Simulation summary

crystal  symmetry  case  functional  computed bandgap [eV]
rhombohedral GaScSeTe2  R-3m, no. 166  -  rVV10  0.0
ScGaN2  R-3m  -  DD-RSH-CAM  2.8
tetragonal LaHg3Al  I4mm, no. 107  -0.5% (001) biaxial strain  HSEsol  0.0
tetragonal Cs2CdCl2Br2  I4/mmm, no. 139  -  r2SCAN meta-GGA  3.4